Calculations on BeO$_{9}$Si$_{4}$ (space group Ccc2, no. 37) with HSE06 yield a HSE06 Fermi surface complexity factor for electrons of 1, a HSE06 electron effective mass along the lightest direction of 0.52 m0, a HSE06 conduction-band effective mass in the heavy-mass direction of 0.53 m0, a HSE06 minimum direct CB1–CB2 splitting near the CBM of 1.04 eV, an assured n-type complexity factor calculated with the HSE06 hybrid functional of 1 and an assured m*$_{DOS}$,e (HSE06) of 0.52 m0.
With r2SCAN+U, we obtain for BCo$_{35}$O$_{36}$ (space group Pm, no. 6) an incompressibility of 144 GPa.
Calculations on AlGeSi$_{2}$Zr$_{2}$ (space group Amm2, no. 38) with r2SCAN yield a mean atomic volume of 17.4 Å³ per atom.
Calculations on AgBTi (space group P$\bar{3}$m1, no. 164) with r2SCAN yield a calculated E$_{g}$ of 0.00 eV.
Calculations on O$_{24}$ThY$_{15}$ (space group R$\bar{3}$, no. 148) with r2SCAN yield a calculated E$_{g}$ of 0.45 eV.
Calculations on GeO$_{32}$TiW$_{7}$Y$_{7}$ (space group P1, no. 1) with r2SCAN+U yield an incompressibility of 149 GPa.
With r2SCAN, we obtain for Mg$_{2}$NiSc (space group Cmcm, no. 63) a shear modulus of elasticity of 24 GPa and a Young's modulus of 63 GPa.
Calculations on Mg$_{3}$N$_{7}$Zr$_{4}$ (space group C2/m, no. 12) with r2SCAN yield a ΔE_H* (r2SCAN) of -0.07 eV.